First-principles data

When C8H18Cu2I2N2 (space group P21/c) is calculated with r²SCAN+rVV10, the magnitude of the Cu quadrupole coupling constant is 55.1 MHz, the highest pure quadrupole resonance frequency of copper is 29.6 MHz, the zz component of the I electric-field-gradient tensor in its principal axis system is 34.9 ×10²¹ V/m², the asymmetry parameter of the electric field gradient at I is 0.24, the magnitude of the I quadrupole coupling constant is 581 MHz and the highest pure quadrupole resonance frequency of iodine is 172 MHz.
When orthorhombic Ba1 Co1 O5 Y2 (space group Pnma, orthorhombic) is calculated with r²SCAN+U, the magnitude of the Co quadrupole coupling constant is 97.5 MHz and the highest pure quadrupole resonance frequency of cobalt is 20.3 MHz.
We ran r2SCAN on hexagonal Cu2 La1 Ni3 (space group P6/mmm, hexagonal) and found that its magnitude of the Ni quadrupole coupling constant is 14.1 MHz, its highest pure quadrupole resonance frequency of nickel is 8.04 MHz, its zz component of the Cu electric-field-gradient tensor in its principal axis system is -6.13 ×10²¹ V/m², its asymmetry parameter of the electric field gradient at Cu is 0.00, its magnitude of the Cu quadrupole coupling constant is 32.6 MHz and its highest pure quadrupole resonance frequency of copper is 16.3 MHz.
When rhombohedral Ga2 Mg2 Sr1 Zn2 (space group R$\bar{3}$m, rhombohedral) is calculated with r2SCAN, the magnitude of the Mg quadrupole coupling constant is 0.834 MHz, the highest pure quadrupole resonance frequency of magnesium is 0.250 MHz, the zz component of the Zn electric-field-gradient tensor in its principal axis system is 7.55 ×10²¹ V/m², the asymmetry parameter of the electric field gradient at Zn is 0.00, the magnitude of the Zn quadrupole coupling constant is 22.3 MHz and the highest pure quadrupole resonance frequency of zinc is 6.68 MHz.
We ran r²SCAN+rVV10 on C24H32N2NiO10 (space group P-1) and found that its magnitude of the Ni quadrupole coupling constant is 8.33 MHz and its highest pure quadrupole resonance frequency of nickel is 4.56 MHz.
When tetragonal Ba1 Ge1 Pt1 Zn2 (space group I4mm, tetragonal) is calculated with r2SCAN, the magnitude of the Zn quadrupole coupling constant is 4.79 MHz, the highest pure quadrupole resonance frequency of zinc is 1.28 MHz, the zz component of the Ge electric-field-gradient tensor in its principal axis system is 3.95 ×10²¹ V/m², the asymmetry parameter of the electric field gradient at Ge is 0.00, the magnitude of the Ge quadrupole coupling constant is 18.7 MHz and the highest pure quadrupole resonance frequency of germanium is 3.12 MHz.
We ran r2SCAN on tetragonal Au5 Ca1 Pd1 (space group I$\bar{4}$m2, tetragonal) and found that its magnitude of the Pd quadrupole coupling constant is 67.2 MHz and its highest pure quadrupole resonance frequency of palladium is 20.2 MHz.
When trigonal As1 Br2 La2 (space group P$\bar{3}$m1, trigonal) is calculated with r²SCAN+rVV10, the magnitude of the As quadrupole coupling constant is 6.78 MHz, the highest pure quadrupole resonance frequency of arsenic is 3.39 MHz, the zz component of the Br electric-field-gradient tensor in its principal axis system is -1.17 ×10²¹ V/m², the asymmetry parameter of the electric field gradient at Br is 0.00, the magnitude of the Br quadrupole coupling constant is 8.73 MHz and the highest pure quadrupole resonance frequency of bromine is 4.37 MHz.
When orthorhombic S2 Sr1 Zn1 (space group Pnma, orthorhombic) is calculated with r2SCAN, the magnitude of the Zn quadrupole coupling constant is 17.7 MHz and the highest pure quadrupole resonance frequency of zinc is 5.32 MHz.
We ran r2SCAN on Ca3TiNb3N8 (space group R-3m) and found that its magnitude of the Ti quadrupole coupling constant is 1.66 MHz, its highest pure quadrupole resonance frequency of titanium is 0.356 MHz, its zz component of the Nb electric-field-gradient tensor in its principal axis system is 3.73 ×10²¹ V/m², its asymmetry parameter of the electric field gradient at Nb is 0.60, its magnitude of the Nb quadrupole coupling constant is 28.8 MHz and its highest pure quadrupole resonance frequency of niobium is 4.66 MHz.
We ran r²SCAN+U on monoclinic Mo2 O16 P4 Sr1 (space group P2$_1$/c, monoclinic) and found that its magnitude of the Mo quadrupole coupling constant is 1.14 MHz and its highest pure quadrupole resonance frequency of molybdenum is 0.310 MHz.
When SrTiN2 (space group P4/nmm) is calculated with r2SCAN, the magnitude of the Ti quadrupole coupling constant is 3.66 MHz and the highest pure quadrupole resonance frequency of titanium is 0.784 MHz.
When BaZnGa2 (space group R-3m) is calculated with r2SCAN, the magnitude of the Zn quadrupole coupling constant is 12.5 MHz, the highest pure quadrupole resonance frequency of zinc is 3.76 MHz, the zz component of the Ga electric-field-gradient tensor in its principal axis system is -0.33 ×10²¹ V/m², the asymmetry parameter of the electric field gradient at Ga is 0.00, the magnitude of the Ga quadrupole coupling constant is 1.37 MHz and the highest pure quadrupole resonance frequency of gallium is 0.686 MHz.
When orthorhombic CaTa$_2$O$_6$ is calculated with r2SCAN, the magnitude of the Ta quadrupole coupling constant is 764 MHz and the highest pure quadrupole resonance frequency of tantalum is 149 MHz.
We ran r2SCAN on rhombohedral Cu2 Ge2 Ni3 (space group R$\bar{3}$m, rhombohedral) and found that its magnitude of the Ge quadrupole coupling constant is 49.7 MHz and its highest pure quadrupole resonance frequency of germanium is 8.28 MHz.
When NbGe2 (space group P6422) is calculated with r2SCAN, the magnitude of the Ge quadrupole coupling constant is 41.7 MHz and the highest pure quadrupole resonance frequency of germanium is 6.69 MHz.
When rhombohedral F6 I1 K1 (space group R$\bar{3}$, rhombohedral) is calculated with r2SCAN, the magnitude of the I quadrupole coupling constant is 0.333 MHz, the highest pure quadrupole resonance frequency of iodine is 0.100 MHz, the zz component of the F electric-field-gradient tensor in its principal axis system is 13.2 ×10²¹ V/m² and the asymmetry parameter of the electric field gradient at F is 0.10.
When monoclinic As1 Cs1 F3 I1 (space group C2/m, monoclinic) is calculated with r2SCAN, the magnitude of the As quadrupole coupling constant is 175 MHz, the highest pure quadrupole resonance frequency of arsenic is 87.3 MHz, the zz component of the I electric-field-gradient tensor in its principal axis system is -8.35 ×10²¹ V/m², the asymmetry parameter of the electric field gradient at I is 0.20, the magnitude of the I quadrupole coupling constant is 139 MHz and the highest pure quadrupole resonance frequency of iodine is 41.3 MHz.
When trigonal O8 Rb1 Sc1 W2 (space group P$\bar{3}$m1, trigonal) is calculated with r2SCAN, the magnitude of the Sc quadrupole coupling constant is 4.85 MHz, the highest pure quadrupole resonance frequency of scandium is 1.04 MHz, the zz component of the W electric-field-gradient tensor in its principal axis system is 4.42 ×10²¹ V/m² and the asymmetry parameter of the electric field gradient at W is 0.00.
We ran r2SCAN on monoclinic Ca8 Sr2 Zn1 (space group C2/m, monoclinic) and found that its magnitude of the Zn quadrupole coupling constant is 10.5 MHz and its highest pure quadrupole resonance frequency of zinc is 2.93 MHz.
We ran r²SCAN+U on triclinic Ba1 Co2 F8 Sb1 (space group P$\bar{1}$, triclinic) and found that its magnitude of the Co quadrupole coupling constant is 45.0 MHz, its highest pure quadrupole resonance frequency of cobalt is 9.13 MHz, its zz component of the Sb electric-field-gradient tensor in its principal axis system is -6.20 ×10²¹ V/m², its asymmetry parameter of the electric field gradient at Sb is 0.42, its magnitude of the Sb quadrupole coupling constant is 81.3 MHz and its highest pure quadrupole resonance frequency of antimony is 23.6 MHz.
When tetragonal Co1 O6 Pt1 Sb1 (space group P4$_2$nm, tetragonal) is calculated with r²SCAN+U, the magnitude of the Sb quadrupole coupling constant is 76.0 MHz and the highest pure quadrupole resonance frequency of antimony is 21.3 MHz.
When trigonal Hf1 Li6 N6 Zr2 (space group P$\bar{3}$1m, trigonal) is calculated with r2SCAN, the magnitude of the Hf quadrupole coupling constant is 419 MHz, the highest pure quadrupole resonance frequency of hafnium is 89.8 MHz, the zz component of the Zr electric-field-gradient tensor in its principal axis system is 2.61 ×10²¹ V/m², the asymmetry parameter of the electric field gradient at Zr is 0.00, the magnitude of the Zr quadrupole coupling constant is 11.1 MHz and the highest pure quadrupole resonance frequency of zirconium is 3.34 MHz.
When hexagonal Mn1 S6 V3 (space group P6$_3$22, hexagonal) is calculated with r2SCAN, the magnitude of the S quadrupole coupling constant is 5.57 MHz and the highest pure quadrupole resonance frequency of sulfur is 3.02 MHz.